Formula, Symmetry, Functional, Result
Ir2 Tm5, C2/c, r2SCAN, volume 25 Å³ per atom
Ba3 Mg1 O9 Ti1 W1, P6₃mc, r2SCAN, "electrons per atom (filled shells, O 2p) 5.1; band centre from the valence band top (filled shells, O 2p) -2.01 eV"
Y2Ni3CuGa4, P-4m2, r2SCAN, mean Bader charge (Y) 1.75 e; mean Bader charge (Ni) -0.76 e; mean Bader charge (Cu) -0.44 e; mean Bader charge (Ga) -0.20 e
Ag1 K1 O4 Se1, P31c, r²SCAN shifted to the HSE06 gap, onset of direct absorption at 1 per μm 4.23 eV; calculated onset above band gap 0.49 eV; onset of direct absorption at 10 per μm 5.82 eV; direct absorption at 589 nm 0.00 per μm; efficiency of an ideal solar cell 0.5 μm thick by direct absorption 0.0 %